DFT results

With PBEsol0, we obtain for ScGaO3 (space group R3c) a calculated electronic band gap of 6.3 eV.